At the rev-vdW-DF2//r²SCAN+rVV10 level, the reaction Cl* + H* → HCl(g) (recombinative desorption) at the two atoms of one dimer (Ge-Cl and Ge-H) on otherwise Cl-passivated Ge(001)-2×1 surface (periodic surface cell, 2.56 nm²) (remark: r2SCAN+rVV10 missed its lab check on barriers) shows an activation energy of 1.32 eV, an Ea,rev (from adsorbed products) of 0.22 eV and an overall activation energy, largest rise from any state to a later one, with desorption included of 1.53 eV.
According to r²SCAN, a MIM capacitor stack with an amorphous HfO2 dielectric and TaN(001) electrodes (at interface 2) (remark: one small model of the interface) has a N(N–Hf)/A across the electrode/oxide interface of 6.4 per nm², an arithmetic mean of the N-Hf bond lengths linking the electrode to the oxide of 2.25 Å, a N(Ta–O)/A across the electrode/oxide interface of 9.6 per nm² and an arithmetic mean of the Ta-O bond lengths linking the electrode to the oxide of 2.14 Å.
At the HSE06 on r²SCAN geometries level, the IDB* inversion domain boundary on (10-10) in zinc oxide (ZnO) in P6_3mc (2% in-plane biaxial compression, periodic images 32 Å apart) (remark: not checked against measurements; a shift away from the gap comes only from the repetition) shows a calculated narrowing of the energy gap Eg of 0.010 eV, a valence-band offset relative to the perfect crystal (positive when the edge is higher) of 0.019 eV and a ΔEc relative to the perfect crystal (positive = higher in energy) of 0.009 eV.
At the optB88-vdW//rev-vdW-DF2 level, the reaction HfHN* → HfH* + N* on Hf/N-terminated HfN(100) (remark: the same calculation in rev-vdW-DF2 missed its lab check; the program warned about an electronic state; the saddle has no imaginary mode on a rigid slab; the top lies below the separated reactants or products) shows a barrier height from the adsorbed reactant to the transition state of 2.75 eV.
At the r²SCAN + Boltzmann transport with a constant mean free path level, PtHg4 in Im-3m (cell and coordinates from the r²SCAN meta-GGA) (remark: not checked against measurements) shows a transverse orbital magnetoresistance ratio averaged over three axes for field times mean free path of 100 T nm of 2.5 %, a transverse orbital magnetoresistance ratio averaged over three axes for field times mean free path of 1000 T nm of 110 %, a longitudinal orbital MR (three-axis average, field × mean free path = 100 T nm) of 1.4 % and a longitudinal orbital MR (three-axis average, field × mean free path = 1000 T nm) of 25 %.
According to a collision-limit estimate on CCSD(T)//PBE0-D3(BJ), the gas-phase reaction Ti(SiH3)(OMe)3 → Ti(OMe)3 + SiH3 (remark: not checked against measurements) has a log10(k∞,max/s⁻¹) at 200 °C of -3.0, a log10(k∞,max/s⁻¹) at 300 °C of 1.1 and a log10(k∞,max/s⁻¹) at 400 °C of 3.9.
According to HSE06-D3(BJ)//r²SCAN+rVV10, the etch step (*Si)SiHCl2 + HCl(g) → *SiH + SiHCl3(g) (HCl breaking the last Si-Si back bond) on Si(111), with one H on each top Si atom (1.15 nm² cell) (remark: its k-points omit Γ, so the gap may be too wide) has a slab LUMO energy vs. vacuum after reaction, with any gas-phase product removed of -3.42 eV.
According to PBE0-D3(BJ)/SMD//B3LYP-D4, aqueous acid attack by H3O⁺ on cluster-modeled SiGe (Si(GeH3)(OH)2-GeH3) with hydrolytic Si-Ge bond rupture (3 extra explicit H2O, [etchant] = 1 M, direct route, no adduct) (remark: this method missed its lab check; probably too high, as the hydronium must stay beside the bond; ωB97M-V's barriers for Ge and SiGe are far above those from measured etch rates) has a Gibbs energy of activation at 25 °C taken as the largest increase from the reactants or any preceding minimum of 122.0 kJ/mol and a per-bond log10 TST rate (rate in s⁻¹) for 1 M etchant at T = 25 °C of -8.6.